| formula | space group | case | theory | remark | result |
|---|---|---|---|---|---|
| A15 PtNb₃ | - | silicon dopant on a platinum site, 1/8 substitution | optB88-vdW | - | density of electronic states g(E) within roughly 0.4 eV on either side of the Fermi level 0.984 states/eV per atom |
| Al₃PtY₃Ge₂ | P-62m | neutral germanium-on-aluminum antisite defect, 27-atom simulation cell | optPBE-vdW | - | density of electronic states g(E) within roughly 0.4 eV on either side of the Fermi level 0.404 states/eV per atom |
| Zn₄Cu₃Ru | P4/mmm | - | HISS | - | density of electronic states g(E) within roughly 0.4 eV on either side of the Fermi level 0.234 states/eV per atom |
| NbSnPt2S8 | C2/m | neutral Pt-on-S antisite (site 2 of 4), 24-atom cell | optB88-vdW | doubtful: the average over energy may be far from the value at the Fermi level itself, and can even change the other way | density of electronic states g(E) within roughly 0.4 eV on either side of the Fermi level 0.216 states/eV per atom |
| Y2TeSe | P4mm | neutral Se vacancy, 32-atom cell | r2SCAN+SOC | - | density of electronic states g(E) within roughly 0.4 eV on either side of the Fermi level 0.483 states/eV per atom |
| PbSiGe₆ | I-4 | - | revTPSS | - | density of electronic states g(E) within roughly 0.4 eV on either side of the Fermi level 0.062 states/eV per atom |
| ReMo₂NbS₈ | Pmm2 | - | GFN1-xTB (tight binding) | doubtful: it relaxed to a cell whose proportions differ from the given one's by over 8% | density of electronic states g(E) within roughly 0.4 eV on either side of the Fermi level 0.533 states/eV per atom |
| Lu₇YC₃N | Cm | - | r²SCAN | - | density of electronic states g(E) within roughly 0.4 eV on either side of the Fermi level 0.527 states/eV per atom; ΔE_mix vs. R-3m Y₈C₃N and R-3m Lu₈C₃N 2.491 meV atom⁻¹ |
| Y6P3TeSe2 | P-1 | S substituting for Se, 1 in 6 | GGA-PBEsol | - | density of electronic states g(E) within roughly 0.4 eV on either side of the Fermi level 0.317 states/eV per atom |
| Al₁₃Ba₇ | P-3m1 | silicon dopant on an aluminum site (6-fold site), 1/26 substitution | optPBE-vdW | - | density of electronic states g(E) within roughly 0.4 eV on either side of the Fermi level 0.461 states/eV per atom |
| CoAg2Al2 | R3m | Ni substituting for Co, 1 in 7 | r²SCAN | - | density of electronic states g(E) within roughly 0.4 eV on either side of the Fermi level 0.392 states/eV per atom; spin polarisation near the Fermi level -18.24 %; net spin magnetisation per cell 10.17 μ_B; largest atomic spin magnetic moment 1.735 μ_B |
| Y₃AsSb₂ | Fmmm | - | WC | - | density of electronic states g(E) within roughly 0.4 eV on either side of the Fermi level 0.136 states/eV per atom |